DFT results

CoNi3Si8 [Pmmm], neutral Ni-on-Si antisite (next to 4 Ni), 24-atom cell, from the pure elements / PBEsol / E_form: 0.12 eV
NiAs-type magnesium telluride [P63/mmc] / r²SCAN / lattice parameter a: 4.208 Å / c: 6.865 Å / mass per unit volume: 4.792 g/cc / mean nearest-neighbour distance: 2.975 Å / minimum interatomic distance: 2.975 Å [observed: MgTe (wurtzite, P63mc): density 3.85 g/cm³]
InGaAl2O6 [Cm] / MACE-MPA-0+D3(BJ) (machine-learned potential) / bulk modulus B0: 156 GPa
TaNbW2O8 [Cmm2] / r²SCAN / density of states within about 0.4 eV of the Fermi energy: 0.344 states/eV per atom